Task: estimate the r²SCAN result for InAlCa [#74] (1 + 1 superlattice).
Answer: mean interatomic distance between indium and its 6 nearest neighbouring atoms 2.968 Å